Calculated properties

ordered Hf0.5Zr0.5O2 (Pc), substitutional Y impurity at the Zr site adjacent to a missing O atom (Y_{Zr}–v_{O}), 1Hf+2Zr-coordinated O site (mean 2.11 Å), net spin polarization 0 μB in the -1 charge state and 1 μB in the -2 charge state, -1 state taken in its metastable configuration; DD-r²SCAN (remark: one charge is never the lowest (negative U); the pair isn't bound at some charges; the host also self-traps holes; such values missed their lab check); full width at half maximum of the emission band at 0 K for hole capture at charge -2: 0.50 eV
amorphous In-Ga-Zn oxide (In:Ga:Zn = 3:1:2), Ga atom (with a share of the trapped electrons; neighbours O at 1.86, 1.87 and 2.00 Å; nearest metal In at 2.68 Å; 2.76 Å from the defect) at interstitial H (charge -1; as a hydroxyl; nearest metals Zn at 2.6 Å, In at 2.8 Å, Ga at 2.8 Å, In at 2.8 Å and Zn at 2.9 Å); HSE06 ΔSCF on r²SCAN geometries (remark: not checked against measurements; a learned potential made the glass; it may ionize in a larger cell; metals trap two of the electrons, and in HSE06 such forms are almost never as stable as charge +1; without the cell's charged background, about 0.2 eV higher per unit of positive charge); Ga 2p BE shift vs. mean Ga BE of the defect-free film: -0.98 eV
Mg_Zr in a-Ru50Zr50, averaged over the different sites; PBEsol on r²SCAN geometries (remark: not checked against measurements; a learned potential made the glass; only 1 site gave a value; sites were chosen for an easy hop of the host's atom); dopant–vacancy pair binding energy, adjacent Zr vacancy, positive if attractive: 0.02 eV; vacancy exchange barrier with a neighboring Zr vacancy: 0.23 eV
(100)-oriented germanium (2×1 surface, 1 SH + 1 H on each dimer, all SH on one side of the dimer row), etch step (*Ge)2(*GeH)Ge(SH) + HF(g) → (*Ge)2(*GeH)GeF + H2S(g) (HF replacing SH), the Ge atom with initial neighbours S 2.27 Å, Ge 2.45 Å, Ge 2.46 Å, Ge 2.51 Å, cleaving its 2.27 Å bond, 1.28 nm² slab cell; transition-state theory on HSE06-D3(BJ)//r²SCAN+rVV10 with a CCSD(T) cluster correction (remark: r2SCAN+rVV10 missed its lab check on barriers); log base 10 of the number of barrier crossings per second per open site from the gas at 25 °C and 1 Torr: -15.4; log base 10 of the number of barrier crossings per second per open site from the gas at 250 °C and 1 Torr: -7.5; log base 10 of the number of barrier crossings per second per open site from the gas at 600 °C and 1 Torr: -3.3; log₁₀ of the surface reaction rate constant k (s⁻¹) from the adsorbed state at 25 °C: -11.1; log₁₀ of the surface reaction rate constant k (s⁻¹) from the adsorbed state at 250 °C: -0.9; log₁₀ of the surface reaction rate constant k (s⁻¹) from the adsorbed state at 600 °C: 4.5
α-quartz SiO2 (P3_221), substitutional C impurity at the O site adjacent to a substitutional Zr impurity at the Si site (C_{O}–Zr_{Si}), charge +1, spin 1/2, about C1 symmetry, nucleus: Zr with 5 O at 1.89 to 2.58 Å and 1 C at 2.13 Å, part of the defect, 2.13 Å from the atom with the most spin; r²SCAN on HSE06 geometries (remark: a lower, rearranged state exists); CQ(⁹¹Zr): 23.5 MHz; ∫(ρ↑ − ρ↓) dV over the atom's Voronoi cell: 0.071 electrons
zircon-type HfSiO4, substitutional Ti impurity at the Hf site adjacent to interstitial H (Ti_{Hf}–H_{i}), charge 0, spin 1/2, about C1 symmetry, nucleus: Ti with 8 O at 2.03 to 2.33 Å, part of the defect and with the most spin; r²SCAN on HSE06 geometries; ∫(ρ↑ − ρ↓) dV over the atom's Voronoi cell: 0.915 electrons
CoAl (Pm-3m), freestanding [110]-oriented nanowire, 1.74 nm in diameter,, 84-atom Al42Co42 repeat unit, axial transport at 300 K; PBEsol (remark: not checked against measurements); ballistic Landauer conductance at μ − EF = -0.2 eV: 10.0 G₀; ballistic Landauer conductance at μ − EF = -0.1 eV: 9.76 G₀; ballistic Landauer conductance at μ − EF = +0.1 eV: 9.69 G₀; ballistic Landauer conductance at μ − EF = +0.2 eV: 11.6 G₀
elementary step HCOOH* + Cl* ⟶ HCOO* + HCl* on Cl-precovered Ru(0001) at 5.9 Cl per nm², slab area 1.02 × 10⁻¹⁴ cm² per cell; harmonic transition-state theory on r²SCAN+rVV10//rev-vdW-DF2 (remark: the same calculation in rev-vdW-DF2 missed its lab check on clean surfaces' barriers; the saddle is mainly another motion than the bond's breaking); log10 of the forward rate constant in s⁻¹ at 200 °C, per site at unit coverages: 3.3; log10 of the forward rate constant in s⁻¹ at 300 °C, per site at unit coverages: 4.9; log10 of the forward rate constant in s⁻¹ at 400 °C, per site at unit coverages: 5.9; log10 of the reverse rate coefficient in s⁻¹ per surface site at 300 °C, for unit coverages of the reacting species: 6.9
3C-SiC (F-43m), Au on Si's site, net spin 2 μB at charge +1 and 3 μB at charge 0; r2SCAN (remark: such barriers missed their lab check, and real ones can be far lower); classical electron capture barrier at charge +1 from the configuration coordinate diagram: 1.28 eV; Marcus electron-capture barrier, q = +1: 1.85 eV; Marcus activation energy for hole capture by the defect in charge state 0: 0.03 eV
non-crystalline In-Zn oxide of metal composition In:Zn = 1:5, O atom (neighbours Zn at 1.98 Å (which has 4 O), Zn at 2.00 Å (4 O), In at 2.08 Å (5 O), In at 2.29 Å (6 O)), defect-free, melt-quenched sample 5; r²SCAN ΔSCF (remark: not checked against measurements; a learned potential made the glass); O 1s BE shift vs. mean O BE of the defect-free film: -0.21 eV
pristine Ir(111), band of the bend of SiH bonded to three Ir (the lower in wavenumber of 2 such; one mode per cell) at the reacting site after the step SiH3* → SiH2* + H* (earlier: SiH4 dissociates at its bond to H), computational cell 1.0 nm² in area; PBEsol (remark: not checked against measurements; one H had left the Si atom beforehand, which the equation doesn't show; the product may have lower forms); IIR per cell (E ⊥ surface): 0.0 km/mol
clean (100) surface of MgO, one impact of a neutral 25 eV H atom, at normal incidence, trajectory 1.09 Å from an outermost O and 1.11 Å from an outermost Mg, 0 K substrate, depths referenced to the uppermost host atom, positive downward, negative above it; r²SCAN molecular dynamics (remark: the slab is thin for this impact; one trajectory, not a mean); projectile depth after 34.1 fs: 13.37 Å
gaseous SbH(tBu)2⁺, doublet, cation of: bis(tert-butyl)hydridoantimony; ωB97X-D3(BJ); stockholder (Hirshfeld) charge on Sb: 0.56 e; net Hirshfeld charge on the single-atom hydrogen ligand of the central antimony: 0.00 e; Hirshfeld charge on each tert-butyl ligand: 0.22 e; net Hirshfeld spin population at the Sb site: 0.70; Hirshfeld Nα − Nβ for the terminal H on the central Sb: 0.03; Hirshfeld spin population on each tert-butyl ligand: 0.14
substitutional Ge at the Ni site 3.3 Å below the Ni/Si-terminated NiSi(010) surface, lattice parameters b < a < c; rev-vdW-DF2; height h of Ge above the top atoms of the bare surface: -3.22 Å; off-center displacement of Ge: 0.12 Å; closest germanium–silicon contact distance: 2.46 Å; closest germanium–nickel contact distance: 2.59 Å; partial charge on Ge from Bader analysis: -0.12 e; maximum host-atom displacement Δr_max: 0.31 Å
C (Fd-3m), substitutional Sr (Sr_{C}), 1 × 10^20 defects per cm^3, each with charge +1 and 3 unpaired electrons, no phonon scattering by free carriers; r²SCAN + T-matrix and Boltzmann transport (remark: this method missed its lab check on dopants that give free carriers; leaves out scattering by the defect's spin or reorientation); LTC at 300 K with a 20 nm boundary MFP: 58.5 W/(m K); LTC at 300 K with a 100 nm boundary MFP: 146 W/(m K); LTC at 300 K with a 1000 nm boundary MFP: 250 W/(m K)
wurtzite GaN with 16.7% Ca and 16.7% Zr on the cation sublattice, (0001) film, -2% biaxial strain, one Ga32Ca8Zr8N48 SQS, single-domain; r²SCAN+rVV10 (remark: not checked against measurements); elastic modulus C11: 249 GPa; elastic modulus C12: 132 GPa; elastic modulus C13: 120 GPa; elastic modulus C33: 257 GPa; elastic modulus C44: 53 GPa